Formula & Symmetry & Theory & Computed smallest direct gap [eV] \\
\hline
TaCsS3 & P6_3mc & PBEsol & 0.281 \\